When the AlCl3* → AlCl2* + Cl* step on the Al-terminated γ-TiAl(110) slab is calculated with RPBE//rev-vdW-DF2 (remark: this method puts whole depositions too far uphill), the reaction energy (each species adsorbed separately) is 0.14 eV.